Simulation summary

Crystal, Functional, Remark, Result
isolated Mo adatom on a pseudomorphic Ru monolayer on Pt(111), transition-state theory on RPBE with PBEsol's prefactor, not checked against measurements; the added element's arrangement is assumed, per-path rate constant for hopping in the lowest-barrier direction at 25 °C 2.3e+06 s⁻¹; per-path rate constant for hopping in the lowest-barrier direction at 100 °C 3.7e+07 s⁻¹; per-path rate constant for hopping in the lowest-barrier direction at 250 °C 9e+08 s⁻¹; per-path rate constant for hopping in the lowest-barrier direction at 400 °C 5.3e+09 s⁻¹
Ag_1 on Rh(111), transition-state theory on PBEsol, "the same calculation in r2SCAN+rVV10 missed its lab check on barriers; only a scale, as the barrier is under 3 kT", per-path rate constant for hopping in the lowest-barrier direction at 100 °C 7.4e+10 s⁻¹; per-path rate constant for hopping in the lowest-barrier direction at 250 °C 1.7e+11 s⁻¹; per-path rate constant for hopping in the lowest-barrier direction at 400 °C 2.6e+11 s⁻¹
Os_1 on monolayer MoSe2, transition-state theory on r2SCAN+rVV10, "this method missed its lab check on barriers; the adatom is metastable, as it's lower once it enters or rearranges the surface; assumes that the spin changes freely along the path", per-path rate constant for hopping in the lowest-barrier direction at 25 °C 2.4e-08 s⁻¹; per-path rate constant for hopping in the lowest-barrier direction at 100 °C 0.00038 s⁻¹; per-path rate constant for hopping in the lowest-barrier direction at 250 °C 23 s⁻¹; per-path rate constant for hopping in the lowest-barrier direction at 400 °C 10000 s⁻¹
a single Au adatom on Cu(100) under 3% of biaxial compression, transition-state theory on PBEsol with r2SCAN+rVV10's prefactor, not checked against measurements, per-path rate constant for hopping in the lowest-barrier direction at 25 °C 860 s⁻¹; per-path rate constant for hopping in the lowest-barrier direction at 100 °C 65000 s⁻¹; per-path rate constant for hopping in the lowest-barrier direction at 250 °C 9e+06 s⁻¹; per-path rate constant for hopping in the lowest-barrier direction at 400 °C 1.4e+08 s⁻¹
a single Zr adatom on Au(111), transition-state theory on PBEsol with r2SCAN+rVV10's prefactor, "the same calculation in r2SCAN+rVV10 missed its lab check on barriers; the adatom is metastable, as it's lower once it enters or rearranges the surface", per-path rate constant for hopping in the lowest-barrier direction at 25 °C 1.5e+11 s⁻¹
S_1 on W(100), transition-state theory on RPBE with r2SCAN+rVV10's prefactor, the same calculation in r2SCAN+rVV10 missed its lab check on barriers, per-path rate constant for hopping in the lowest-barrier direction at 25 °C 2800 s⁻¹; per-path rate constant for hopping in the lowest-barrier direction at 100 °C 200000 s⁻¹; per-path rate constant for hopping in the lowest-barrier direction at 250 °C 2.7e+07 s⁻¹; per-path rate constant for hopping in the lowest-barrier direction at 400 °C 4.1e+08 s⁻¹
single adatom of W on Ru(0001) with one quarter of its top-layer sites taken by Ge, transition-state theory on RPBE, "not checked against measurements; the added element's arrangement is assumed; the prefactor is assumed, and may be tenfold off", per-path rate constant for hopping in the lowest-barrier direction at 25 °C 1.1 s⁻¹; per-path rate constant for hopping in the lowest-barrier direction at 100 °C 510 s⁻¹; per-path rate constant for hopping in the lowest-barrier direction at 250 °C 590000 s⁻¹; per-path rate constant for hopping in the lowest-barrier direction at 400 °C 3.2e+07 s⁻¹
single adatom of W on Ta(110) with one quarter of its top-layer sites taken by Ag, transition-state theory on RPBE with r2SCAN+rVV10's prefactor, not checked against measurements; the added element's arrangement is assumed, per-path rate constant for hopping in the lowest-barrier direction at 25 °C 2.9e-11 s⁻¹; per-path rate constant for hopping in the lowest-barrier direction at 100 °C 1.2e-06 s⁻¹; per-path rate constant for hopping in the lowest-barrier direction at 250 °C 0.23 s⁻¹; per-path rate constant for hopping in the lowest-barrier direction at 400 °C 190 s⁻¹